At the DFT (PBEsol) level, TeO2 (P-421m) shows an electron mass in the lightest direction of 0.58 mₑ, an electron mass in the heaviest direction of 1.91 mₑ, a density-of-states mass of the electrons of 2.01 mₑ, an electrons' distance to the next band at their edge of 0.00 eV, an electrons' least distance to the next band, among the states near their edge of 0.00 eV and a hole mass in the lightest direction of 0.76 mₑ.
At the r2SCAN meta-GGA level, Li2Hf3ON4 (Immm) shows an electron mass in the lightest direction of 0.18 mₑ, an electron mass in the heaviest direction of 1.95 mₑ, a density-of-states mass of the electrons of 0.56 mₑ, an electrons' distance to the next band at their edge of 2.46 eV, an electrons' least distance to the next band, among the states near their edge of 2.33 eV and a distance from the electrons' edge to the other spin's of 0.00 eV.
According to r2SCAN meta-GGA, Na3La3Sn2Se8 (R3m) has an electron mass in the lightest direction of 0.32 mₑ, an electron mass in the heaviest direction of 0.40 mₑ, a density-of-states mass of the electrons of 0.34 mₑ, an electrons' distance to the next band at their edge of 0.17 eV, an electrons' least distance to the next band, among the states near their edge of 0.13 eV and a distance from the electrons' edge to the other spin's of 0.00 eV.
According to r2SCAN meta-GGA, Li2BiSeBr3 (R3m) has an electron mass in the lightest direction of 0.25 mₑ, an electron mass in the heaviest direction of 9.52 mₑ, a density-of-states mass of the electrons of 0.61 mₑ, an electrons' distance to the next band at their edge of 1.25 eV, an electrons' least distance to the next band, among the states near their edge of 1.14 eV and a hole mass in the lightest direction of 1.89 mₑ.
At the r2SCAN meta-GGA level, LiGaGe-type LiZnSb shows an electron mass in the lightest direction of 0.22 mₑ, an electron mass in the heaviest direction of 0.78 mₑ, a density-of-states mass of the electrons of 0.88 mₑ, an electrons' distance to the next band at their edge of 0.49 eV, an electrons' least distance to the next band, among the states near their edge of 0.16 eV and a hole mass in the lightest direction of 0.10 mₑ.
According to r2SCAN+rVV10, CaMgNiH4 (P213) has an electron mass in the lightest direction of 2.56 mₑ, an electron mass in the heaviest direction of 2.56 mₑ, a density-of-states mass of the electrons of 9.05 mₑ, an electrons' distance to the next band at their edge of 0.09 eV, an electrons' least distance to the next band, among the states near their edge of 0.00 eV and a distance from the electrons' edge to the other spin's of 0.00 eV.
At the r2SCAN meta-GGA level, AgSbS2 (C2/c) shows an electron mass in the lightest direction of 0.18 mₑ, an electron mass in the heaviest direction of 1.46 mₑ, a density-of-states mass of the electrons of 1.04 mₑ, an electrons' distance to the next band at their edge of 0.32 eV, an electrons' least distance to the next band, among the states near their edge of 0.02 eV and a hole mass in the lightest direction of 0.21 mₑ.
According to r2SCAN meta-GGA, chalcopyrite AgAlSe2 (I-42d) has an electron mass in the lightest direction of 0.17 mₑ, an electron mass in the heaviest direction of 0.18 mₑ, a density-of-states mass of the electrons of 0.17 mₑ, an electrons' distance to the next band at their edge of 1.11 eV, an electrons' least distance to the next band, among the states near their edge of 1.04 eV and a hole mass in the lightest direction of 0.99 mₑ.
According to r2SCAN+rVV10, SiAsH (P21/m) has an electron mass in the lightest direction of 0.13 mₑ, an electron mass in the heaviest direction of 11.7 mₑ, a density-of-states mass of the electrons of 1.12 mₑ, an electrons' distance to the next band at their edge of 0.62 eV, an electrons' least distance to the next band, among the states near their edge of 0.26 eV and a hole mass in the lightest direction of 0.22 mₑ.
According to r2SCAN meta-GGA, BiMg2InO6 (R3) has an electron mass in the lightest direction of 0.37 mₑ, an electron mass in the heaviest direction of 0.38 mₑ, a density-of-states mass of the electrons of 0.36 mₑ, an electrons' distance to the next band at their edge of 4.15 eV, an electrons' least distance to the next band, among the states near their edge of 4.06 eV and a hole mass in the lightest direction of 3.58 mₑ.
According to a calculation of effective masses (r2SCAN on LDA's structure, without spin-orbit coupling), Cd2SnSe3 (R3m) has an electron mass in the lightest direction of 0.15 mₑ, an electron mass in the heaviest direction of 0.72 mₑ, a density-of-states mass of the electrons of 0.24 mₑ, an electrons' distance to the next band at their edge of 1.06 eV, an electrons' least distance to the next band, among the states near their edge of 0.99 eV and a mean hole mass of 0.64 mₑ.
At the r2SCAN meta-GGA level, CuIn2Ge2P5 (C2) shows an electron mass in the lightest direction of 0.14 mₑ, an electron mass in the heaviest direction of 0.33 mₑ, a density-of-states mass of the electrons of 0.32 mₑ, an electrons' distance to the next band at their edge of 1.88 eV, an electrons' least distance to the next band, among the states near their edge of 0.97 eV and a distance from the electrons' edge to the other spin's of 0.00 eV.
According to r2SCAN meta-GGA, Zr2Pt2InSb (P-4m2) has an electron mass in the lightest direction of 0.84 mₑ, an electron mass in the heaviest direction of 1.96 mₑ, a density-of-states mass of the electrons of 1.13 mₑ, an electrons' distance to the next band at their edge of 0.59 eV, an electrons' least distance to the next band, among the states near their edge of 0.59 eV and a hole mass in the lightest direction of 0.17 mₑ.
At the r2SCAN meta-GGA level, YCuS2 (Pnma) shows an electron mass in the lightest direction of 0.369 mₑ, an electron mass in the heaviest direction of 4.596 mₑ, a density-of-states mass of the electrons of 2.716 mₑ, an electrons' distance to the next band at their edge of 0.13 eV, a hole mass in the lightest direction of 0.877 mₑ and a hole mass in the heaviest direction of 2.689 mₑ.
At the DFT (PBE) level, ZnGeTeO6 (P312) shows an electron mass in the lightest direction of 0.239 mₑ, an electron mass in the heaviest direction of 0.275 mₑ, a density-of-states mass of the electrons of 0.244 mₑ, an electrons' distance to the next band at their edge of 3.73 eV, a hole mass in the lightest direction of 1.572 mₑ and a hole mass in the heaviest direction of 16.456 mₑ.